{"compound": "GaTaHf", "space_group": "P4/nmm", "method": "SevenNet-l3i5 (machine-learned potential)", "lowest zone-centre optic mode frequency (negative when imaginary) [cm^-1]": 71.21}
{"compound": "Zr₃ScN", "space_group": "Pm3̄m", "method": "SOGGA11", "lowest zone-centre optic mode frequency (negative when imaginary) [cm^-1]": 141.6}
{"compound": "In₂Rh₃Sc₂", "space_group": "R3̄m", "method": "MACE-MPA-0 (machine-learned potential)", "lowest zone-centre optic mode frequency (negative when imaginary) [cm^-1]": 79.42}
{"compound": "cobalt phosphosulfide (CoPS)", "space_group": "Pmn2₁", "system": "+2% axial strain along [100] at fixed cross-section", "method": "r2SCAN", "lowest zone-centre optic mode frequency (negative when imaginary) [cm^-1]": 201.1}
{"compound": "BaLa2HfO6", "space_group": "R3", "method": "PBEsol", "lowest zone-centre optic mode frequency (negative when imaginary) [cm^-1]": 82.13, "average high-frequency dielectric constant": 4.431, "zero-frequency electronic refractive index (directional average)": 2.105, "refractive index difference ne − no": -0.067}
{"compound": "CdLiAgSiS₄", "space_group": "I4̄", "method": "r2SCAN", "lowest zone-centre optic mode frequency (negative when imaginary) [cm^-1]": 47.60, "average high-frequency dielectric constant": 5.079, "zero-frequency electronic refractive index (directional average)": 2.254, "refractive index difference ne − no": -0.056}
{"compound": "TlTa₃", "space_group": "P4/mmm", "method": "vdW-DF3-opt1", "lowest zone-centre optic mode frequency (negative when imaginary) [cm^-1]": 104.4}
{"compound": "LuMg₃", "space_group": "Fm3̄m", "method": "SevenNet-0 (machine-learned potential)", "lowest zone-centre optic mode frequency (negative when imaginary) [cm^-1]": 127.8}
{"compound": "AlSiCN", "space_group": "P3m1", "method": "PBEsol", "lowest zone-centre optic mode frequency (negative when imaginary) [cm^-1]": 242.2, "average high-frequency dielectric constant": 5.837, "directionally averaged linear coefficient of thermal expansion (CTE) at 300 K [ppm/K]": 2.660, "linear thermal expansion coefficient perpendicular to the c axis at 300 K [ppm/K]": 2.731, "linear thermal expansion coefficient parallel to the c axis at 300 K [ppm/K]": 2.519, "heat-capacity-weighted average of the mode Grüneisen parameters at 300 K": 0.723}
{"compound": "Ge₃Se₄O₂", "space_group": "P1", "system": "biaxially strained by -2.4% in the (010) plane", "method": "PBEsol", "lowest zone-centre optic mode frequency (negative when imaginary) [cm^-1]": 36.46, "average high-frequency dielectric constant": 8.213, "zero-frequency electronic refractive index (directional average)": 2.866}
{"compound": "BiCaO₂I", "space_group": "I4mm", "method": "HSE06", "lowest zone-centre optic mode frequency (negative when imaginary) [cm^-1]": 45.74}
{"compound": "As₂SO₆", "space_group": "C2/c", "method": "PBEsol", "lowest zone-centre optic mode frequency (negative when imaginary) [cm^-1]": 58.57, "average high-frequency dielectric constant": 3.595, "zero-frequency electronic refractive index (directional average)": 1.896}
{"compound": "Zn₄PdSr", "space_group": "F4̄3m", "method": "SevenNet-0 (machine-learned potential)", "lowest zone-centre optic mode frequency (negative when imaginary) [cm^-1]": 27.68}
{"compound": "boron phosphide (BP)", "space_group": "P4₂/mnm", "method": "LDA", "lowest zone-centre optic mode frequency (negative when imaginary) [cm^-1]": 88.08}
{"compound": "FePtAgNi5", "space_group": "P4/mmm", "method": "r2SCAN", "lowest zone-centre optic mode frequency (negative when imaginary) [cm^-1]": 105.0}
{"compound": "Hf₂Ge", "space_group": "I4/mcm", "system": "uniaxial strain ∥ [110]: +0.5%", "method": "PBEsol", "lowest zone-centre optic mode frequency (negative when imaginary) [cm^-1]": 93.62}
{"compound": "NbScSr₂O₆", "space_group": "Fm3̄m", "method": "PBEsol", "lowest zone-centre optic mode frequency (negative when imaginary) [cm^-1]": -158.3, "average high-frequency dielectric constant": 4.960, "zero-frequency electronic refractive index (directional average)": 2.227, "refractive index difference ne − no": 0.000}
{"compound": "Hg₇MgSSe₇", "space_group": "P3m1", "system": "same cell size and shape as MgCd₇SSe₇", "method": "PBEsol", "lowest zone-centre optic mode frequency (negative when imaginary) [cm^-1]": 12.51}
{"compound": "In2Al2P3As", "space_group": "R3m", "system": "+3% biaxial strain in the (0001) plane", "method": "r2SCAN", "lowest zone-centre optic mode frequency (negative when imaginary) [cm^-1]": 44.18}
{"compound": "MgLiTeI", "space_group": "P3m1", "method": "PET-OMAD-S (machine-learned potential)", "lowest zone-centre optic mode frequency (negative when imaginary) [cm^-1]": 46.99}
{"compound": "NSe₂", "space_group": "Im3̄", "method": "rVV10", "lowest zone-centre optic mode frequency (negative when imaginary) [cm^-1]": -30.30}
{"compound": "RuScNaH₆", "space_group": "F4̄3m", "system": "same cell size and shape as NaYRuH₆", "method": "PBEsol", "lowest zone-centre optic mode frequency (negative when imaginary) [cm^-1]": 119.4, "average high-frequency dielectric constant": 6.472, "zero-frequency electronic refractive index (directional average)": 2.544, "refractive index difference ne − no": 0.000}
{"compound": "TiPt6Pd", "space_group": "P4/mmm", "system": "at 10 GPa", "method": "PBEsol", "lowest zone-centre optic mode frequency (negative when imaginary) [cm^-1]": 93.28}
{"compound": "CaCs₂Cl₄", "space_group": "I4/mmm", "method": "PBEsol", "lowest zone-centre optic mode frequency (negative when imaginary) [cm^-1]": 35.61}